Computed values

- Sc5CBi2Sb in P4/mmm: r2SCAN meta-GGA ε1 at 633 nm 7.4, imaginary part of the dielectric function at 633 nm 13
- CsH₂SI in Pmma: HSE06 hybrid DFT computed min. direct gap 4.72 eV, computed SOC-corrected band gap 4.50 eV, computed minimum vertical band gap in the presence of SOC 4.50 eV
- Tl₂(IO₃)₃ in P-1: r2SCAN meta-GGA formation enthalpy -0.5 eV/atom
- CsRuOsO₆ (cesium ruthenium osmium oxide) in Imma: r2SCAN meta-GGA abs(CQ) for Ru 50.8 MHz, position of the highest-frequency peak in the ruthenium NQR spectrum 15.0 MHz
- Li₂CoMn(PO₄)₂ in P2₁/m: r²SCAN+U first-neighbor distance r(P–O) 1.52 Å, first-neighbor distance r(Co–O) 2.08 Å, first-neighbor distance r(Li–O) 2.08 Å, first-neighbor distance r(Mn–O) 2.12 Å
- intermetallic Ta₆Nb₂Au in C2/m: r2SCAN meta-GGA interband part of Im ε(ω) at a photon energy of 0.5 eV 132, interband part of Im ε(ω) at a photon energy of 0.75 eV 92, interband part of Im ε(ω) at a photon energy of 1 eV 66, interband part of Im ε(ω) at a photon energy of 1.25 eV 49, interband part of Im ε(ω) at a photon energy of 1.5 eV 40, interband part of Im ε(ω) at a photon energy of 2 eV 24
- CoAu₂InO₆ (cobalt gold indium oxide) in C2/c: r²SCAN+U shifted to the HSE06 gap n(0) 2.54, electronic part of the relative permittivity (εel) 6.47, optical constant n at 589 nm 2.69, optical birefringence (λ → ∞) 0.481, birefringence at 589 nm 0.555, absorption threshold for vertical transitions at α = 1 μm⁻¹ 2.98 eV
- BaNpO₃ (barium neptunium oxide) in Pnma: r²SCAN+U volume 17 Å^3/atom